| Formula | Space group | Case | Method | Remark | Surface energy per unit area [J/m²] |
|---|---|---|---|---|---|
| orthorhombic BiLiSeTe (100) surface | #31 | thickness t = 8.9 Å | optB88-vdW | doubtful: it includes the strain energy of another functional's geometry | 0.35 |